{"formula": "Mg-La-Pd compound Mg2LaPd2", "sg": "I4/mmm", "xc": "PBEsol", "E_form [eV/atom]": -0.61}